DFT results

formula & space group & theory & ΔE$_{mix}$ vs. I$\bar{4}$m2 In$_{4}$AlPSb$_{4}$ and I$\bar{4}$m2 In$_{4}$AlAsSb$_{4}$ [meV per atom] \\
\hline
orthorhombic Al$_{2}$In$_{8}$AsPSb$_{8}$ & C222 & HSE06 hybrid DFT & -0.357 \\